Computed values

According to PBEsol+DMFT, a Co-on-Rh substitution (CoRh) in Zr$_{3}$Rh$_{2}$PdAl$_{3}$ (space group P31m, trigonal) (on 1 of 6 sublattice sites) has a maximum PM-phase persistent d-shell moment of 0.184 μ_B and a largest unscreened (instantaneous) d-shell local moment of 1.461 μ_B.